Simulation summary

With r²SCAN, we obtain for Pd_i at the Lomer dislocation in germanium [Fd-3m] (Burgers vector 1/2⟨110⟩, line along ⟨110⟩, glide plane (001), core structure: 5/7 ring, one defect per 16.1 Å of line) (remark: the crystal between the cell's cores is strongly sheared) a distance from Pd to its nearest atom (at the core, charge 0) of 2.46 Å, a Löwdin charge of Pd (at the core, charge 0) of 0.35 e, a distance of its best site from the core's centre (charge 0) of 2.5 Å and an excess Voronoi volume of its best site in the clean core (charge 0) of 13.9 %.